Computed values

Within r²SCAN + dilute-defect thermodynamics, tetragonal Al3Os2 [I4/mmm, No. 139] (0.2 at% Al above stoichiometry) (remark: this method missed its lab check on diffusion in compounds; uses lower magnetic states in which it wasn't relaxed) is found to have a Q_eff (Al vacancy, ∥ c, 300 °C), formation plus migration of 5.27 eV.
Within RPBE + dilute-defect thermodynamics, orthorhombic Al3Ni5 [Cmmm, No. 65] (Al content 0.2 at.% above stoichiometry, b axis longer than a) (remark: the same calculation in r2SCAN missed its lab check on diffusion in compounds) is found to have an effective activation energy for diffusion via Al vacancies along the b axis at 300 °C (formation + migration) of 3.53 eV, an effective activation energy for diffusion via Ni vacancies along the b axis at 300 °C (formation + migration) of 1.98 eV and an apparent activation energy for b-axis diffusion at 300 °C, Ni interstitial mechanism, formation plus migration of 3.91 eV.
Al3Zr [I4/mmm] (0.2 at.% excess Zr, D023 structure) was studied in r²SCAN + dilute-defect thermodynamics (remark: this method missed its lab check on diffusion in compounds), where its effective E_a of diffusion by the Al vacancy mechanism at 300 °C, basal plane, sum of formation and migration energies equals 2.17 eV, its effective E_a of diffusion by the Zr vacancy mechanism at 300 °C, basal plane, sum of formation and migration energies equals 6.49 eV, its E_a = E_f + E_m for diffusion in the ab plane mediated by Zr antisite-vacancy pairs at 300 °C, effective value equals 2.35 eV, its Q_eff (E_f + E_m) for diffusion via Al interstitials, ⊥ c, 300 °C equals 3.31 eV and its Q_eff (E_f + E_m) for diffusion via Zr interstitials, ⊥ c, 300 °C equals 4.37 eV.
Within r²SCAN + dilute-defect thermodynamics, tetragonal TiAl3 [I4/mmm, No. 139] (TiAl3-type (D0_22), 0.2 at.% Al-rich) (remark: this method missed its lab check on diffusion in compounds) is found to have a Q_eff (Al vacancy, ∥ c, 300 °C), formation plus migration of 4.05 eV, a Q_eff ∥ c (300 °C, Al antisite-vacancy pair, formation + migration) of 4.79 eV, a c-axis effective activation energy for diffusion mediated by Al interstitials at 300 °C, E_f + E_m of 3.55 eV and a c-axis effective activation energy for diffusion mediated by Ti interstitials at 300 °C, E_f + E_m of 6.64 eV.
Within r²SCAN + dilute-defect thermodynamics, Ru2Al3 [I4/mmm] (0.2 at.% excess Al) (remark: this method missed its lab check on diffusion in compounds; a lower path may exist; uses lower magnetic states in which it wasn't relaxed) is found to have a Q_eff (Al vacancy, ∥ c, 300 °C), formation plus migration of 5.17 eV, a Q_eff (Ru vacancy, ∥ c, 300 °C), formation plus migration of 7.60 eV, a Q_eff ∥ c (300 °C, Ru antisite-vacancy pair, formation + migration) of 9.00 eV, a Q_2V,eff (∥ c, 300 °C), E_f,2V + E_m,2V of 5.66 eV, a c-axis effective activation energy for diffusion mediated by Al interstitials at 300 °C, E_f + E_m of 6.48 eV and a c-axis effective activation energy for diffusion mediated by Ru interstitials at 300 °C, E_f + E_m of 7.87 eV.
Within r²SCAN + dilute-defect thermodynamics, orthorhombic AlCu3 [Pmmn, No. 59] (Cu content 0.2 at.% above stoichiometry, b axis longer than a) (remark: this method missed its lab check on diffusion in compounds) is found to have a total effective barrier to diffusion via V_Al in the a direction at 300 °C, formation and migration included of 2.21 eV, a total effective barrier to diffusion via V_Cu in the a direction at 300 °C, formation and migration included of 2.01 eV, a Q_eff ∥ a (300 °C, Cu antisite-vacancy pair, formation + migration) of 2.02 eV and an apparent activation energy of a-axis diffusion by the Cu interstitial mechanism at 300 °C, including defect formation and migration of 3.25 eV.
Within RPBE + dilute-defect thermodynamics, cubic ScAl3 [Pm-3m, No. 221] (0.2 at% Al above stoichiometry) (remark: the same calculation in r2SCAN missed its lab check on diffusion in compounds) is found to have an apparent activation energy for diffusion by the Al vacancy mechanism at 300 °C, including vacancy formation and migration of 2.35 eV, an E_a = E_f + E_m for diffusion mediated by Al antisite-vacancy pairs at 300 °C, effective value of 3.08 eV, an E_a = E_f + E_m for diffusion mediated by Sc antisite-vacancy pairs at 300 °C, effective value of 5.41 eV and an apparent activation energy for interstitial-mediated diffusion at 300 °C, Sc interstitial, formation plus migration of 5.68 eV.
cubic LiAl3 [Pm-3m, No. 221] (0.2 at% Al above stoichiometry) was studied in RPBE + dilute-defect thermodynamics (remark: the same calculation in r2SCAN missed its lab check on diffusion in compounds), where its apparent activation energy for diffusion by the Al vacancy mechanism at 300 °C, including vacancy formation and migration equals 1.51 eV, its E_a = E_f + E_m for diffusion mediated by Al antisite-vacancy pairs at 300 °C, effective value equals 1.82 eV, its E_a = E_f + E_m for diffusion mediated by Li antisite-vacancy pairs at 300 °C, effective value equals 1.79 eV, its total effective activation energy for diffusion by vacancy pairs (divacancies) at 300 °C, formation plus migration equals 1.83 eV, its apparent activation energy for interstitial-mediated diffusion at 300 °C, Al interstitial, formation plus migration equals 2.24 eV and its apparent activation energy for interstitial-mediated diffusion at 300 °C, Li interstitial, formation plus migration equals 2.24 eV.
monoclinic AlCu [C2/m, No. 12] (Al-rich by 0.2 at.%, β = 125°) was studied in PBEsol + dilute-defect thermodynamics (remark: the same calculation in r2SCAN missed its lab check on diffusion in compounds), where its effective activation energy for diffusion via Al vacancies along the b axis at 300 °C (formation + migration) equals 2.00 eV, its effective activation energy for diffusion via Cu vacancies along the b axis at 300 °C (formation + migration) equals 1.43 eV, its apparent activation energy for b-axis diffusion at 300 °C, Al interstitial mechanism, formation plus migration equals 1.51 eV and its apparent activation energy for b-axis diffusion at 300 °C, Cu interstitial mechanism, formation plus migration equals 2.16 eV.
Within PBEsol + dilute-defect thermodynamics, cubic LuAl2 [Fd-3m, No. 227] (0.2 at% Lu above stoichiometry) (remark: the same calculation in r2SCAN missed its lab check on diffusion in compounds) is found to have an apparent activation energy for diffusion by the Al vacancy mechanism at 300 °C, including vacancy formation and migration of 1.81 eV, an apparent activation energy for diffusion by the Lu vacancy mechanism at 300 °C, including vacancy formation and migration of 3.89 eV, an E_a = E_f + E_m for diffusion mediated by Al antisite-vacancy pairs at 300 °C, effective value of 7.26 eV, an E_a = E_f + E_m for diffusion mediated by Lu antisite-vacancy pairs at 300 °C, effective value of 1.86 eV, a total effective activation energy for diffusion by vacancy pairs (divacancies) at 300 °C, formation plus migration of 4.60 eV and an apparent activation energy for interstitial-mediated diffusion at 300 °C, Al interstitial, formation plus migration of 4.50 eV.
Within PBEsol + dilute-defect thermodynamics, orthorhombic NiAl3 [Pnma, No. 62] (0.2 at% Al above stoichiometry) (remark: the same calculation in r2SCAN missed its lab check on diffusion in compounds) is found to have a Q_eff (Al vacancy, ∥ c, 300 °C), formation plus migration of 2.28 eV, a c-axis effective activation energy for diffusion mediated by Al interstitials at 300 °C, E_f + E_m of 2.38 eV and a c-axis effective activation energy for diffusion mediated by Ni interstitials at 300 °C, E_f + E_m of 3.56 eV.
cubic AlZr3 [Pm-3m, No. 221] (0.2 at% Zr above stoichiometry) was studied in RPBE + dilute-defect thermodynamics (remark: the same calculation in r2SCAN missed its lab check on diffusion in compounds), where its apparent activation energy for diffusion by the Al vacancy mechanism at 300 °C, including vacancy formation and migration equals 3.60 eV, its apparent activation energy for diffusion by the Zr vacancy mechanism at 300 °C, including vacancy formation and migration equals 3.16 eV, its E_a = E_f + E_m for diffusion mediated by Al antisite-vacancy pairs at 300 °C, effective value equals 4.61 eV, its apparent activation energy for interstitial-mediated diffusion at 300 °C, Al interstitial, formation plus migration equals 4.37 eV and its apparent activation energy for interstitial-mediated diffusion at 300 °C, Zr interstitial, formation plus migration equals 4.56 eV.
Within r²SCAN + dilute-defect thermodynamics, ZrAl [Cmcm] (0.2 at.% excess Al) (remark: this method missed its lab check on diffusion in compounds) is found to have a total effective barrier to diffusion via V_Al in the a direction at 300 °C, formation and migration included of 5.05 eV, a total effective barrier to diffusion via V_Zr in the a direction at 300 °C, formation and migration included of 3.97 eV, a Q_eff ∥ a (300 °C, Al antisite-vacancy pair, formation + migration) of 3.76 eV, a Q_eff ∥ a (300 °C, Zr antisite-vacancy pair, formation + migration) of 7.09 eV, an apparent activation energy of a-axis diffusion by the Al interstitial mechanism at 300 °C, including defect formation and migration of 2.52 eV and an apparent activation energy of a-axis diffusion by the Zr interstitial mechanism at 300 °C, including defect formation and migration of 5.52 eV.
Within RPBE + dilute-defect thermodynamics, orthorhombic TiAl2 [Cmmm, No. 65] (Al content 0.2 at.% above stoichiometry, b axis longer than a) (remark: the same calculation in r2SCAN missed its lab check on diffusion in compounds) is found to have an effective activation energy for diffusion via Al vacancies along the b axis at 300 °C (formation + migration) of 3.43 eV, an effective activation energy for diffusion via Ti vacancies along the b axis at 300 °C (formation + migration) of 2.74 eV, an E_a = E_f + E_m for diffusion along [010] mediated by Ti antisite-vacancy pairs at 300 °C, effective value of 5.63 eV and an apparent activation energy for b-axis diffusion at 300 °C, Al interstitial mechanism, formation plus migration of 4.94 eV.